Computed values

* CHf4NS2 (P-3m1, No. 164): r2SCAN meta-GGA d_NN(Hf–N) 2.26 Å, d_NN(Hf–C) 2.28 Å, d_NN(Hf–S) 2.63 Å
* MgNbNi2Sn2 intermetallic (R3m, No. 160): r2SCAN meta-GGA d_NN(Nb–Ni) 2.54 Å, d_NN(Ni–Sn) 2.54 Å, d_NN(Mg–Ni) 2.65 Å
* MnO2S2Sr2Zn (P3m1, No. 156): r2SCAN meta-GGA d_NN(Zn–O) 1.88 Å, d_NN(Mn–O) 1.92 Å, d_NN(Sr–O) 2.41 Å, d_NN(Zn–S) 2.43 Å, d_NN(Mn–S) 2.44 Å
* CrCm2SbO7 (Imma, No. 74): r2SCAN+U d_NN(Sb–O) 1.98 Å, d_NN(Cr–O) 2.03 Å, nearest-neighbour distance d(Cm–O) 2.23 Å
* Nb6MoMn intermetallic (I4/mmm, No. 139): r2SCAN meta-GGA d_NN(Nb–Mn) 2.78 Å, d_NN(Nb–Mo) 2.78 Å, Nb–Nb nearest-neighbor distance 2.82 Å
* PdCrO4 (C2/c): r2SCAN meta-GGA d_NN(Cr–O) 1.65 Å, d_NN(Pd–O) 1.96 Å
* Ca2INiO6 (P2_1/c, No. 14): r2SCAN+U d_NN(I–O) 1.99 Å, d_NN(Ni–O) 2.06 Å, d_NN(Ca–O) 2.34 Å
* Na9Co2O7 (sodium cobalt oxide) (Pca2_1, No. 29): r2SCAN+U d_NN(Co–O) 1.81 Å, d_NN(Na–O) 2.23 Å
* Pd3Pt2In2 intermetallic (C2/m, No. 12): r2SCAN meta-GGA d_NN(Pd–In) 2.74 Å, Pt–Pt nearest-neighbor distance 2.80 Å, Pd–Pd nearest-neighbor distance 2.82 Å
* C18H15N3O (P-1): r2SCAN+rVV10 d_NN(C–H) 1.08 Å, d_NN(C–O) 1.23 Å, C–C nearest-neighbor distance 1.37 Å, d_NN(C–N) 1.37 Å
* ordered YIn0.5Al0.5 (Amm2, No. 38): r2SCAN meta-GGA d_NN(In–Al) 2.76 Å, d_NN(Y–Al) 3.17 Å, d_NN(Y–In) 3.17 Å
* Zn2InBi2 intermetallic (I4/mmm, No. 139): r2SCAN+rVV10 d_NN(Zn–Bi) 2.82 Å, d_NN(In–Bi) 3.48 Å
* Mn2AsP (P-6m2): r2SCAN meta-GGA d_NN(Mn–P) 2.46 Å, d_NN(Mn–As) 2.54 Å
* H3K5O14S5 (C2/m, No. 12): r2SCAN meta-GGA d_NN(H–S) 1.35 Å, d_NN(S–O) 1.45 Å, d_NN(K–O) 2.66 Å
* VMnFe4Si2 (vanadium manganese iron silicide) (R-3m, No. 166): r2SCAN meta-GGA d_NN(V–Fe) 2.35 Å, d_NN(Fe–Si) 2.38 Å, d_NN(Mn–Fe) 2.43 Å
* YSc2InN (P4/mmm): r2SCAN meta-GGA d_NN(Sc–N) 2.25 Å, d_NN(Y–N) 2.37 Å, d_NN(Y–In) 3.18 Å
* Fe11Ge5 (iron germanide) (P4/mmm, No. 123): r2SCAN meta-GGA d_NN(Fe–Ge) 2.60 Å, Ge–Ge nearest-neighbor distance 2.61 Å
* CuAuF5 (copper gold fluoride) (C2/c, No. 15): r2SCAN+rVV10 d_NN(Cu–F) 1.89 Å, d_NN(Au–F) 1.94 Å
* Y6MnAl2 (P-62m): r2SCAN meta-GGA d_NN(Y–Mn) 2.95 Å, d_NN(Y–Al) 3.23 Å
* La2Ni2In3 (C2/m): r2SCAN meta-GGA d_NN(Ni–In) 2.65 Å, d_NN(La–Ni) 3.05 Å
* Rb4PuO5 (rubidium plutonium oxide) (I4/m, No. 87): r2SCAN+U d_NN(Pu–O) 2.02 Å, d_NN(Rb–O) 2.79 Å
* Sr2GdIrO6 (strontium gadolinium iridium oxide) (C2/m, No. 12): r2SCAN meta-GGA d_NN(Ir–O) 1.95 Å, d_NN(Gd–O) 2.24 Å, d_NN(Sr–O) 2.55 Å
* Mn2NbNi3O24P6 (P1, No. 1): r2SCAN+U d_NN(P–O) 1.49 Å, d_NN(Nb–O) 1.89 Å, d_NN(Ni–O) 1.91 Å, d_NN(Mn–O) 1.97 Å
* MgIn14Bi intermetallic (Amm2, No. 38): r2SCAN meta-GGA In–In nearest-neighbor distance 3.12 Å, d_NN(In–Bi) 3.19 Å, d_NN(Mg–Bi) 3.23 Å
* Y6IrSe5 (yttrium iridium selenide) (C2/m, No. 12): r2SCAN meta-GGA d_NN(Y–Ir) 2.71 Å, d_NN(Y–Se) 2.92 Å
* Mg3MnSe4 (magnesium manganese selenide) (P-43m, No. 215): r2SCAN+rVV10 d_NN(Mn–Se) 2.54 Å, d_NN(Mg–Se) 2.56 Å
* Tl2NiIrO6 (C2/m): r2SCAN+U d_NN(Ir–O) 1.97 Å, d_NN(Ni–O) 2.04 Å, d_NN(Tl–O) 2.18 Å
* PaUO4 (protactinium uranium oxide) (P4/mmm, No. 123): r2SCAN+U d_NN(Pa–O) 2.33 Å, d_NN(U–O) 2.41 Å
* KRbSSe2Si (C2/m, No. 12): r2SCAN+rVV10 d_NN(Si–S) 2.20 Å, d_NN(Si–Se) 2.22 Å, d_NN(K–Se) 3.29 Å, d_NN(Rb–Se) 3.35 Å
* Sc2TaRu3 intermetallic (Cmmm, No. 65): r2SCAN meta-GGA d_NN(Ta–Ru) 2.66 Å, d_NN(Sc–Ru) 2.76 Å
* C4H10ClNO (P-1, No. 2): r2SCAN+rVV10 d_NN(H–N) 1.04 Å, d_NN(C–H) 1.09 Å, d_NN(C–O) 1.41 Å, d_NN(H–Cl) 2.02 Å
* YZrNi4Ga2 (P-6m2): r2SCAN meta-GGA d_NN(Ni–Ga) 2.43 Å, d_NN(Zr–Ni) 2.60 Å, d_NN(Y–Ni) 2.86 Å